Calculated properties

formula & symmetry & theory & result \\
\hline
CaYCuTeSe2 & #63 & r2SCAN+rVV10 & rate of change of the band gap with pressure 5.3 meV/GPa; theoretical derivative of the band gap with respect to ln V -0.24 eV; theoretical hydrostatic deformation potential of the lowest direct gap (dE/d ln V) -0.24 eV; bulk modulus B 46.0 GPa \\
HfV2Se6 & #12 & r2SCAN+rVV10 & single-crystal elastic constant C46 15.3 GPa \\
MnCu4Au5 & #123 & DFT-r2SCAN & DOS at the Fermi level 0.30 per eV per atom \\
Rb2Li2CeS4 & C2/m & r2SCAN+rVV10 & unsigned quadrupole coupling constant (QCC) of Li 0.048 MHz; position of the highest-frequency peak in the lithium NQR spectrum 0.026 MHz; main component V_zz of the EFG tensor at Ce 9.43 ×10²¹ V/m²; cerium electric field gradient (EFG) asymmetry parameter 0.05 \\